r2SCAN+rVV10 gives nitrogen-doped ZrO2, monoclinic P21/c polymorph, 3.12% anion-site substitution, 1.56% of O sites vacant as compensation (stress-free, Zr32O61N2 cell) an effective coordination number of Zr of 6.6, a mean bond length of Zr of 2.142 Å, an effective coordination number of N of 3.8, a mean bond length of N of 2.141 Å, an effective coordination number of O of 3.4 and a mean bond length of O of 2.143 Å.
r2SCAN+rVV10 predicts that perovskite SrTiO3 with 1 Zr for Ti in 4 formula units ((110) film at +2% biaxial strain, space group P1) (remark: not checked against measurements; for one orientation of the dopants) has an effective coordination number of Zr of 6, a largest displacement of Zr from its ideal site of 0.05 Å, a mean bond length of Ti of 1.948 Å, a shortest bond of Ti of 1.844 Å, an effective coordination number of Ti of 5.4 and a largest displacement of Ti from its ideal site of 0.17 Å.
r2SCAN+rVV10 predicts that tetragonal (P42/nmc) HfO2 with Zr on 50% of the cation sites, the dopants occupying adjacent cation planes in turn, normal to the b axis of the polar phase (stress-free, Hf16Zr16O64 cell) has an effective coordination number of Zr of 6.7, a mean bond length of Zr of 2.155 Å, an effective coordination number of Hf of 6.6, a mean bond length of Hf of 2.140 Å, an effective coordination number of O of 3.3 and a mean bond length of O of 2.148 Å.
r2SCAN+rVV10 predicts that antipolar orthorhombic Pbca ZrO2 with 3.12% uncompensated O vacancies on the O sites (stress-free, Zr32O62 cell) has an effective coordination number of Zr of 6.6, a mean bond length of Zr of 2.146 Å, an effective coordination number of O of 3.4 and a mean bond length of O of 2.144 Å.
r2SCAN+rVV10 gives HfO2 with the monoclinic P21/c structure and 75% cationic substitution by Zr (stress-free, one quasi-random Zr24Hf8O64 cell) an effective coordination number of Zr of 6.7, a mean bond length of Zr of 2.141 Å, an effective coordination number of Hf of 6.8, a mean bond length of Hf of 2.130 Å, an effective coordination number of O of 3.4 and a mean bond length of O of 2.139 Å.
r2SCAN+rVV10 gives tetragonal (P42/nmc) ZrO2 with uncompensated vacancies on 3.12% of the O sites (clamped to the polar phase's (001) plane at -2% biaxial strain, in its own lowest orientation, Zr32O62 cell) an effective coordination number of Zr of 6.7, a mean bond length of Zr of 2.149 Å, an effective coordination number of O of 3.4 and a mean bond length of O of 2.149 Å.
r2SCAN+rVV10 predicts that RP Ba2ZrO4 ((001) film at +2% biaxial strain, space group P42/ncm) (remark: not checked against measurements) has an effective coordination number of Zr of 6, a largest displacement of Zr from its ideal site of 0.00 Å and a largest displacement of O from its ideal site of 0.10 Å.
r2SCAN+rVV10 predicts that the monoclinic polymorph of ZrO2 (space group P21/c) (clamped to the polar phase's (011) plane at +3% biaxial strain, in its own lowest orientation) has an effective coordination number of Zr of 6.7, a mean bond length of Zr of 2.146 Å, an effective coordination number of O of 3.4 and a mean bond length of O of 2.143 Å.
r2SCAN+rVV10 predicts that monoclinic (P21/c) ZrO2 with Se on 6.25% of the anion sites (stress-free, Zr32O60Se4 cell) has an effective coordination number of Zr of 6.4, a mean bond length of Zr of 2.158 Å, an effective coordination number of O of 3.4, a mean bond length of O of 2.154 Å, an effective coordination number of Se of 4.3 and a mean bond length of Se of 2.715 Å.
r2SCAN+rVV10 predicts that RP Sr2ZrO4 (stress-free, space group P42/ncm) (remark: not checked against measurements) has an effective coordination number of Zr of 6, a largest displacement of Zr from its ideal site of 0.00 Å and a largest displacement of O from its ideal site of 0.42 Å.
r2SCAN+rVV10 predicts that zinc blende Al0.75Sc0.25N co-doped with 4.17% Ca and 4.17% Zr on the cation sites (stress-free, one quasi-random Al32Sc12Zr2Ca2N48 cell) has an effective coordination number of Zr of 4.0, a mean bond length of Zr of 2.069 Å, an effective coordination number of N of 3.8 and a mean bond length of N of 1.952 Å.
r2SCAN+rVV10 gives polar orthorhombic (Pca21) ZrO2 with S on 3.12% of the anion sites (stress-free, Zr32O62S2 cell) an effective coordination number of Zr of 6.6, a mean bond length of Zr of 2.155 Å, an effective coordination number of O of 3.4, a mean bond length of O of 2.150 Å, an effective coordination number of S of 3.5 and a mean bond length of S of 2.499 Å.